formula  symmetry  case  theory  remark  result
F18 Fe5  #162  -  r2SCAN+U  -  volume 16.2 Å³/atom
Cu3 K1 Se2  #164  -  r2SCAN+rVV10  -  net spin moment 0.00 Bohr magnetons per atom
La1 Se2 Sr1  #123  -  r2SCAN+rVV10  -  volume 28.9 Å³/atom
Fe1 O6 W2  #71  wavelength: 633, thickness: 10  r²SCAN  -  lowest of the three principal plasma energies 2.86 eV; median-to-maximum ratio of the plasma frequencies along the three principal axes 0.71; photon-energy span of the optically clear window above the lowest-lying plasmon mode 0.20 eV; reflectance at 633 nm 51 %; plasmonic quality factor −ε1/ε2 at 633 nm 1.39; L* colour parameter 46
ordered KIn0.5Ga0.5Sn2  #9  temperature: 600, bands: hse06, carriers: holes, doping: 19  phonons at Γ and the response to a field (r2SCAN)  -  relative permittivity εr (static, AMSET input) 22.9; effective phonon energy for polar optical scattering 9 meV
Cs2YBi  Cmcm  -  r²SCAN  the magnetic order is undecided  largest site-resolved magnetic moment 0.05 μB; saturation magnetic polarisation Js 0.02 T; abs((N_↑ − N_↓)/(N_↑ + N_↓)) at EF 30 %
ordered Ta0.25Nb0.75S2  #187  -  vdW-DF-cx  -  volume 19.2 Å³/atom
CuAuWTe4  Ama2  -  strained cells' stresses (r2SCAN)  -  P-wave modulus M as provided to AMSET 36 GPa